DFT results

VCu [P4/mmm] by DFT-r2SCAN -> formation energy 0.13 eV/atom
Ca2TiSe4 [Cmmm] by DFT-r2SCAN -> formation energy -1.81 eV/atom
cubic Fe4PtPd [F-43m, #216] by MACE-MPA-0 (machine-learned potential) -> formation energy -0.04 eV/atom
trigonal Be3Zn3S4Te2 [P3m1, #156] by DFT-r2SCAN -> formation energy -0.81 eV/atom